First-principles data

HSE06 gives ordered SrMg0.5Hg1.5 [Cm] a volume of 29.2 Å³ per atom. PET-OMat-S (machine-learned potential) predicts that W4NbMo5 [P4/mmm] has an energy of formation of -0.04 eV per atom. r²SCAN predicts that BaGa2GeO6 [R-3] has a mean electron mass of 0.38 electron masses. r²SCAN gives Pb2NbIrO6 [P4/mmm] (P4/mmm order with 67% unlike pairs) an energy relative to the Fm-3m order of 37.57 meV/atom.